CoCu₂I₄ in Fmm2, No. 42 by mBJ (remark: doubtful) => me* 2.63 m₀
MgHg₂Te₃ in I4/mmm, No. 139 by r2SCAN => mass per unit volume 8.009 g/cc, mean nearest-neighbour distance 2.992 Å, lattice parameter along the a axis 4.232 Å, c 18.72 Å, ⟨dNN⟩ (Mg site, 6-fold coordination) 3.003 Å
Cu₄AgNi₃ in P2/m, No. 10 by r2SCAN => calculated VBM–CBM gap 0.0 eV
calcium iridate in P6₃22, No. 182, ε_biax = +1% in the (0001) plane by HISS => density of states within about 0.2 eV of the Fermi energy 0.377 states/eV per atom, strain energy 1.790 meV/atom, mean biaxial stress (tension positive) 2.088 GPa
GeH₃BCl₅NSi in P2₁/m, No. 11, at 1 GPa by HLE17 => calculated VBM–CBM gap 5.8 eV
Ge3Si3N8 in C2 by PBEsol => atomic volume 10 Å^3/atom
PdAg₃PtNb in P1, No. 1 by PBEsol => atomic volume 16 Å^3/atom
Pd₆FeMg in P4/mmm, No. 123 by HSE06 => density of states within about 0.2 eV of the Fermi energy 0.430 states/eV per atom, spin polarization around the Fermi energy -50.21 %, largest local magnetic moment (spin contribution) 3.678 μ_B